First-principles data

r2SCAN meta-GGA gives Rh<sub>4</sub>Sb in I4/m, #87 an interband ε<sub>2</sub> at 0.5 eV of 113, an interband ε<sub>2</sub> at 0.75 eV of 86, an interband ε<sub>2</sub> at 1 eV of 71, an interband ε<sub>2</sub> at 1.25 eV of 57, an interband ε<sub>2</sub> at 1.5 eV of 53 and an interband ε<sub>2</sub> at 2 eV of 33.

r2SCAN meta-GGA gives Ga<sub>4</sub>ZnRh<sub>3</sub>Sr<sub>2</sub> in P-4m2, #115 an interband ε<sub>2</sub> at 3 eV of 7.9 and an interband ε<sub>2</sub> at 5 eV of 4.0.

r2SCAN meta-GGA gives La3Co2(CN)2N in I4/mmm an interband ε<sub>2</sub> at 0.5 eV of 8.9, an interband ε<sub>2</sub> at 0.75 eV of 8.5, an interband ε<sub>2</sub> at 1 eV of 8.7, an interband ε<sub>2</sub> at 1.25 eV of 8.7, an interband ε<sub>2</sub> at 1.5 eV of 6.1 and an interband ε<sub>2</sub> at 2 eV of 11.

r2SCAN+rVV10 predicts that Sr2Pd in C2/m has an interband ε<sub>2</sub> at 3 eV of 4.8 and an interband ε<sub>2</sub> at 5 eV of 2.7.